amorphous In-Ga-Zn oxide (In:Ga:Zn = 4:1:1), In atom (neighbours O at 2.03, 2.08, 2.09 and 2.10 Å; nearest metal In at 3.13 Å; 2.41 Å from the defect) at an O vacancy (charge +2; the missing O was bonded to 4 In; nearest metals In at 2.2 Å, In at 2.4 Å, In at 2.5 Å, In at 2.7 Å and In at 3.6 Å) by HSE06 ΔSCF on r2SCAN geometries (remark: not checked against measurements; a learned potential made the glass; without the cell's charged background, about 0.2 eV higher per unit of positive charge) → In 3d chemical shift in binding energy, referenced to the average of all In sites in the defect-free film 0.84 eV
cubic InP in F-43m, (Mg_In–N_P) defect complex, charge -1, atom: In with 1 N at 2.23 Å and 3 P at 2.59 to 2.60 Å, 2.2 Å from the defect by HSE06 ΔSCF on r2SCAN geometries (remark: such values missed their lab check, which had only other elements; one k-point can split like atoms by about 0.3 eV) → In 3d binding energy shift with respect to the pristine bulk -0.12 eV
amorphous In-Zn oxide (In:Zn = 2:1), In atom (with a share of the trapped electrons; neighbours O at 2.18, 2.18 and 2.21 Å; nearest metal Zn at 2.76 Å; 2.22 Å from the defect) at an O vacancy (charge 0; the missing O was bonded to 1 In and 3 Zn; nearest metals Zn at 1.9 Å, In at 2.2 Å, Zn at 2.3 Å, Zn at 2.3 Å and In at 3.3 Å) by HSE06 ΔSCF on r2SCAN geometries (remark: not checked against measurements; a learned potential made the glass; includes a lasting rearrangement of the glass) → In 3d chemical shift in binding energy, referenced to the average of all In sites in the defect-free film -0.07 eV
amorphous SiO2 on amorphous InGaZnO4 (model 2), In atom (bonded to 1 N at 2.10 Å and 4 O at 2.14 to 2.18 Å; bonded to the added N; 0.1 Å into the amorphous InGaZnO4 from the interface) at an O vacancy with added N (charge 0; spin moment 1 μB; 1.8 Å into the amorphous SiO2 from the interface) in a stack by HSE06 ΔSCF (remark: atoms' shifts narrowly missed their lab check; one small model of the interface; the mean of any spin-split line) → In 3d binding energy shift relative to the average inside the defect-free amorphous InGaZnO4 -0.01 eV
amorphous Al2O3 on amorphous In3GaZn2O8, In atom (bonded to 5 O at 2.08 to 2.24 Å; 2.5 Å from the defect's centre; 7.0 Å into the amorphous In3GaZn2O8 from the other interface) at an O vacancy with added 2 H (charge +4; 6.8 Å into the amorphous In3GaZn2O8 from the interface) in a stack by PBEsol ΔSCF on HSE06 geometries (remark: atoms' shifts narrowly missed their lab check; one small model of the interface; includes a wider rearrangement of the stack; an unsure alignment; the passivant doesn't stay bonded at the defect; the defect has rebonded away from its first site) → In 3d binding energy shift relative to the average inside the defect-free amorphous In3GaZn2O8 0.85 eV, initial-state term of the In 3d XPS chemical shift, measured from the mean peak position within the amorphous In3GaZn2O8 layer of the model without the defect 0.87 eV, In 3d CLS, screening part (ref. mean line inside defect-free a-In3GaZn2O8) -0.02 eV
amorphous In-Ga-Zn oxide (In:Ga:Zn = 3:1:1), In atom (with a share of the trapped electrons; neighbours O at 2.13, 2.20 and 2.30 Å; nearest metal In at 2.93 Å; 3.19 Å from the defect) at interstitial H (charge -1; as a hydroxyl; nearest metals Ga at 2.6 Å, Ga at 2.7 Å, In at 2.7 Å, In at 2.8 Å and In at 3.2 Å) by LAK ΔSCF on r2SCAN geometries (remark: not checked against measurements; a learned potential made the glass; metals trap two of the electrons, and in HSE06 such forms are almost never as stable as charge +1; without the cell's charged background, about 0.2 eV higher per unit of positive charge) → In 3d chemical shift in binding energy, referenced to the average of all In sites in the defect-free film -0.11 eV
amorphous phase of In-Ga-Zn-O with 3:2:1 cation stoichiometry, In atom (with a share of the trapped electrons; neighbours O at 2.13, 2.13 and 2.18 Å; nearest metal Zn at 3.04 Å; 1.7 Å from the defect) at an O vacancy (charge 0; the missing O was bonded to 2 In, 1 Ga and 1 Zn; nearest metals In at 1.7 Å, Ga at 1.8 Å, Zn at 2.2 Å, In at 2.4 Å and In at 3.4 Å) by LAK ΔSCF on r2SCAN geometries (remark: not checked against measurements; a learned potential made the glass) → In 3d chemical shift in binding energy, referenced to the average of all In sites in the defect-free film -0.30 eV
amorphous In-Zn-O with In:Zn = 1:2, In atom (neighbours O at 2.12, 2.14, 2.15, 2.30 and 2.34 Å; nearest metal Zn at 3.18 Å), pristine, quenched model 7 by LAK ΔSCF on r2SCAN geometries (remark: not checked against measurements; a learned potential made the glass) → In 3d chemical shift in binding energy, referenced to the average of all In sites in the defect-free film 0.54 eV